Computed values

Calculations on O interstitial in amorphous InGaZnO₄ (cooling rate 270 K/ps) (at a site where it rests at charge 0 as a peroxide ion, with O bonded to Zn at 2.01 Å, Zn at 2.05 Å, In at 2.34 Å, and O bonded to Zn at 2.06 Å, Ga at 2.14 Å, Fermi level at the conduction band minimum, against ½O2) with HSE06 (relaxed in HSE06) (remark: a learned potential made the glass; not checked against measurements, and a related check on crystals missed; one site in one model; includes a lasting rearrangement of the glass) yield a formation energy (charge 0) of 0.84 eV.
With ωB97X-D3(BJ), we obtain for the gas-phase protolysis TaH2Cp2F + HF → TaHCp2F2 + H2 a Ta-H distance (reacting bond in the first reactant) of 1.74 Å, a Ta-H Mayer bond order (reacting bond in the first reactant) of 0.84, a Hirshfeld charge on the Ta in the first reactant of 0.40 e, a H-F distance (reacting bond in the second reactant) of 0.93 Å and a H-F Mayer bond order (reacting bond in the second reactant) of 0.97.
Calculations on the Mo-doped Σ5 (001) twist grain boundary of fcc Rh (replacing Rh, 2.77 solute atoms per nm²) with PBEsol + Landauer transport (remark: the same calculation in r2SCAN missed its lab check on pure metals' clean boundaries; the solute changed the boundary's structure; may not be converged) yield a specific resistance added to the clean boundary's of 0.084 fΩ m², a specific resistance of 0.505 fΩ m², a mean electron reflection probability of 54.4 % and a Landauer conductance per area of 1.077 ×10¹⁵ S/m².
With HSE06, we obtain for the Mn-Ca pair (Mn_Ga–Ca_Ga) in wurtzite gallium(III) nitride (#186) (charge -1, spin 2, about Cs symmetry, nucleus: N with 1 Mn at 1.87 Å, 2 Ga at 1.91 Å and 1 Ca at 2.26 Å, 1.87 Å from the atom with the most spin) a principal ¹⁴N hyperfine value (smallest in size) of -0.24 MHz, a principal ¹⁴N hyperfine value (middle in size) of 1.55 MHz, a principal ¹⁴N hyperfine value (largest in size) of -5.55 MHz and a core-polarization part of the isotropic ¹⁴N hyperfine coupling of 0.99 MHz.
Calculations on an O atom (neighbours Ga at 1.91 Å (which has 4 O), Ga at 1.92 Å (4 O), Ga at 1.95 Å (5 O); 1.63 Å from the defect) at an O vacancy (charge +2; the missing O was bonded to 2 Ga and 1 Zn; nearest metals Ga at 1.8 Å, Zn at 2.4 Å, Ga at 2.5 Å, Ga at 3.2 Å and Ga at 3.5 Å) in amorphous gallium zinc oxide with an atomic Ga:Zn ratio of 5:1 with r²SCAN with a full core hole (remark: such values missed their lab check; a learned potential made the glass) yield a shift of the onset of the O K-edge absorption (relative to the same atom without the defect) of -0.26 eV and a shift of the centroid of the O K-edge absorption (relative to the same atom without the defect) of -0.05 eV.
Calculations on a wurtzite-phase Zn₀.₆₇Mg₀.₃₃O(0001) layer between two palladium (111) contacts held at the same potential (8-cation-layer monodomain film, zigzag-chain ordering of the minority cation, abrupt interfaces, face-centered cubic palladium strained to match) with spin-polarized r²SCAN+rVV10 on geometries relaxed without spin (remark: the same calculation in HSE06 missed its lab check; sensitive to spin) yield an electron barrier (interface that the polarization points away from) of 0.78 eV, an electron barrier (interface that the polarization points toward) of 0.86 eV, a hole barrier (interface that the polarization points away from) of 1.36 eV and a hole barrier (interface that the polarization points toward) of 1.29 eV.
With r²SCAN, we obtain for an In atom (bonded to 5 O; to 6 O without the defect; 2.19 Å from the defect) at an O vacancy (charge 0; the missing O was bonded to 1 In and 2 Ga; nearest metals Ga at 1.5 Å, Ga at 1.7 Å, In at 2.2 Å, Ga at 3.5 Å and Ga at 3.6 Å) in amorphous In-Ga oxide (In:Ga = 1:5) (remark: not checked against measurements; a learned potential made the glass; with the core hole its sign may differ) an initial-state In 1s binding-energy shift (relative to its element's mean in the defect-free film) of 0.49 eV and an initial-state In 1s binding-energy shift (relative to the same atom without the defect) of 0.58 eV.
Calculations on a Rh atom occupying an Y lattice site (Rh_Y) in rhombohedral yttrium oxyfluoride (#166) with r²SCAN with HSE06 band edges (remark: less sure for a partly filled d or f shell; the host's gap may be too narrow) yield a transition level above valence band (+2/+1) of 1.75 eV, a transition level below conduction band (+2/+1) of 4.89 eV, a transition level above valence band (+1/0) of 2.25 eV, a transition level below conduction band (+1/0) of 4.38 eV, a transition level above valence band (0/-1) of 2.92 eV and a transition level below conduction band (0/-1) of 3.72 eV.
Calculations on the homogeneous gas-phase protolytic reaction between W(OH)₂Cl₄ and H₂O producing W(OH)₃Cl₃ and HCl with transition-state theory with Eckart tunneling on PW6B95-D3(BJ)//ωB97X-D3(BJ) (remark: the same calculation in ωB97M-V missed its lab check on rates) yield a log10 of the rate constant in cm³ molecule⁻¹ s⁻¹ (100 °C, high-pressure limit) of -24.0, a log10 of the rate constant in cm³ molecule⁻¹ s⁻¹ (200 °C, high-pressure limit) of -21.8, a log10 of the rate constant in cm³ molecule⁻¹ s⁻¹ (300 °C, high-pressure limit) of -20.4 and a log10 of the rate constant in cm³ molecule⁻¹ s⁻¹ (400 °C, high-pressure limit) of -19.4.
With r²SCAN+rVV10, we obtain for a gain peak (mostly the scissor of NH2 bonded to Si) in the infrared difference spectrum (after less before, reacting groups only, field normal to the surface, 20 cm-1 line width) of the step N-H* + SiMe3(NMe2) → N-SiMe3* + HNMe2 on amorphous Si3N4 with 4.3 NH2 and 4.3 NH per nm² (1.2 nm² cell) (remark: not checked against measurements; one small patch, and a learned potential made the glass; the product may have lower forms) an infrared intensity gained (per cell, as that of one line of the same height) of 32 km/mol.
Calculations on an O atom (bonded to 3 Hf at 1.95 to 2.21 Å; 3.3 Å from the defect's centre; 4.3 Å into the amorphous HfO2 from the electrode's outer plane) at Cl on O's site (2.4 Å into the amorphous HfO2 from the electrode's outer plane) in a stack of amorphous HfO₂/amorphous SiO₂ stack sandwiched between TiN(001) electrodes with 1.7 additional oxygen atoms/nm² with r²SCAN ΔSCF (remark: atoms' shifts narrowly missed their lab check; one small model of the interface; the stack has a lower, rebuilt form; includes a wider rearrangement of the stack; the oxide's binding energies are probably too high) yield a core-level O 1s binding energy (from the Fermi level, calibrated to one measured line) of 532.11 eV.
With r²SCAN+rVV10, we obtain for the band of the O-H stretch of weakly hydrogen-bonded OH bonded to Si (the lower in wavenumber of 2 such; one mode per cell) at the reacting site after the step O-H* + BCl3 → O-BCl2* + HCl on α-cristobalite SiO₂(101) with a single-silanol density of 4.9 nm⁻² (1.6 nm² surface cell) (remark: not checked against measurements; the product may have lower forms) an infrared intensity (per cell, field normal to the surface) of 100 km/mol.